CuIn2Al3O8 (space group Cm); BLYP (remark: doubtful: it includes the strain energy of another functional's geometry); formation energy -2.3 eV per atom
Na5NiSO2 (space group P4/mmm); LDA (remark: doubtful: it includes the strain energy of another functional's geometry); formation energy -1.2 eV per atom
β-RuNb; LDA; formation energy -0.1 eV per atom
ZrVGe4 (space group F222); SevenNet-0 (machine-learned potential); formation energy -0.4 eV per atom
SnPtS2Se2 (space group C2/m); r2SCAN+rVV10; formation energy -0.5 eV per atom
beta-magnesium arsenide (space group P-3m1); BLYP+D3(BJ); formation energy -0.8 eV per atom [experimental value: Mg3As2 (phase not stated): formation enthalpy -0.77 eV/atom (298 K)]
ordered PbSnTe0.5S0.5Se (space group P4/mmm); r²SCAN; formation energy -0.5 eV per atom
AlScTa2O8 (space group P2); SevenNet-l3i5+D3(BJ) (machine-learned potential); formation energy -3.1 eV per atom
antiperovskite Cr3GaN (space group Pm-3m); SevenNet-0 (machine-learned potential); formation energy -0.4 eV per atom
TaNbN2 (space group Pmma); SevenNet-l3i5 (machine-learned potential); formation energy -1.1 eV per atom
ordered Mg0.75Zn0.25O (space group Pm-3m); PBE; formation energy -2.3 eV per atom
Nb2CO (space group P3m1); PBE; formation energy -0.9 eV per atom
Pd3Au2CoSn2 (space group Pmm2); SevenNet-0 (machine-learned potential) (remark: not the ground state); formation energy -0.2 eV per atom
ordered Ga0.5Al0.5N (space group P3m1), P3m1 ordered phase, 17% dissimilar pairs; PET-OMAD-S (machine-learned potential); formation energy -1.0 eV per atom
ordered ZnS0.5Te0.5 (space group P3m1); PBEsol; formation energy -0.5 eV per atom
PtNi3SiGe3 (space group Pm); PBEsol; formation energy -0.5 eV per atom